{"compound": "monoclinic SnCaSr₂Se₄", "space_group": "P2/m", "method": "r2SCAN+rVV10", "distance to the next valence band [eV]": 1.10}
{"compound": "tetragonal Tl₂Na₂OBr₂", "space_group": "I4/mmm", "method": "r2SCAN+rVV10", "distance to the next valence band [eV]": 0.47}
{"compound": "monoclinic C₂₆H₃₀N₄O₉", "space_group": "C2", "method": "r2SCAN+rVV10", "distance to the next valence band [eV]": 0.01}
{"compound": "trigonal TmTbCF₂", "space_group": "P3m1", "method": "r2SCAN meta-GGA", "distance to the next valence band [eV]": 0.00}
{"compound": "triclinic C₈H₁₂BiCu₂I₅N₄", "space_group": "P1̄", "method": "r2SCAN+rVV10", "distance to the next valence band [eV]": 0.01}
{"compound": "orthorhombic Ag₂NaF₃", "space_group": "Pmmn", "method": "r2SCAN meta-GGA", "distance to the next valence band [eV]": 0.00}
{"compound": "monoclinic TaOI₂Cl", "space_group": "C2/m", "method": "r2SCAN+rVV10", "distance to the next valence band [eV]": 0.26}
{"compound": "monoclinic C₂H₈Li₂N₈O₈", "space_group": "C2/c", "method": "r2SCAN+rVV10", "distance to the next valence band [eV]": 0.18}
{"compound": "orthorhombic CuLi₂NaS₂", "space_group": "Ibam", "method": "r2SCAN meta-GGA", "distance to the next valence band [eV]": 0.19}
{"compound": "BaCaLaBiO6", "space_group": "P-1", "method": "r2SCAN meta-GGA", "distance to the next valence band [eV]": 0.01}
{"compound": "trigonal RbScW₂O₈ (rubidium scandium double tungstate)", "space_group": "P3̄m1", "method": "r2SCAN meta-GGA", "distance to the next valence band [eV]": 0.00}
{"compound": "Ruddlesden-Popper SrLa2Al2O7", "space_group": "I4/mmm", "method": "r2SCAN meta-GGA", "distance to the next valence band [eV]": 0.00}